We ran HSE06 with spin–orbit coupling on holes in the valence band of tetragonal ordered Mg0.5Hg0.25Zn0.25Se (space group I-42m) and found that its 600 K Seebeck coefficient when doped to 1e+18 carriers per cubic centimeter is 643 uV/K, its 600 K Seebeck coefficient when doped to 1e+19 carriers per cubic centimeter is 445 uV/K, its 600 K Seebeck coefficient when doped to 1e+20 carriers per cubic centimeter is 255 uV/K and its 600 K Seebeck coefficient when doped to 1e+21 carriers per cubic centimeter is 107 uV/K.
When trigonal In2Ga4O9 (space group P-3c1) is calculated with DFT-r2SCAN, the high-frequency dielectric constant is 4.20, the ionic dielectric constant is 10.4, the refractive index is 2.05, the birefringence δ is 0.036, the sub-gap reflectivity R is 0.118 and the αe is 19.6 Å³ per formula unit.